DFT results

Task: estimate the r2SCAN result for Be4FeTi (P-6m2).
Answer: maximum on-site magnetic moment 1.99 μ_B, μ_0M_s 0.00 T, absolute DOS spin polarization at E_F 0.0 % and ferromagnetic stabilization energy relative to the lowest competing magnetic order -91 meV per magnetic atom

Q: What does r2SCAN give for LiCs3F4 (I-43m)?
A: The D_calc is 4.42 g/cm3, the signed distance to the hull of all other phases (positive above) is 139 meV atom⁻¹ and the atomization energy per atom is 3.69 eV per atom.

Task: estimate the r2SCAN result for PtLiGe (P4/nmm).
Answer: V/N 17.4 A^3/atom

Task: estimate the r2SCAN+rVV10 result for FeCl3·2H2O (C2/m).
Answer: total magnetic moment per atom 0.00 μB/atom

Q: What does HSE06 give for VBr3 (C2/c)?
A: The computed energy gap is 2.78 eV.

Q: What does r2SCAN+D4 give for HgI2 (R-3m)?
A: The computed energy gap is 1.91 eV.
When HgI2 (phase not stated) is measured, the band gap is 2.13 eV (single crystal, red crystal).

Task: estimate the PBE result for CrSbS8 (P1).
Answer: V/N 32.7 A^3/atom

Q: What does r2SCAN+U give for FeO2H (Cc)?
A: The total magnetic moment per atom is 0.00 μB/atom.

Q: What does r2SCAN+rVV10 give for ScNaPBr7 (P-1)?
A: The D_calc is 3.56 g/cm3, the signed distance to the hull of all other phases (positive above) is 41 meV atom⁻¹ and the atomization energy per atom is 3.19 eV per atom.

Task: estimate the r2SCAN result for PbCl2 (Fm-3m).
Answer: high-frequency dielectric constant ε_∞ (r2SCAN) 4.29
In experiments on PbCl2 (Pnma), the electronic permittivity is 4.5 (square of refractive index).

Q: What does diffusion Monte Carlo on cohesion (with LDA's fixed nodes) give for AgNaF4 (C2/m)?
A: The atomisation energy per atom calculated with diffusion QMC is 2.84 eV per atom.

Task: estimate the PBE result for NiDyB4 (Imma) (remark: 4f moments left out).
Answer: total magnetic moment per atom 0.00 μB/atom